DFT results

We ran a learned potential (on structures that it relaxed and DFT didn't) on TaTi<sub>7</sub>N<sub>8</sub> in Fm-3m, No. 225 (ion: N, by: vacancy, directions: 1) and found that its E<sub>m</sub>(V_N) along the lowest-barrier path (MLIP) is 3.58 eV.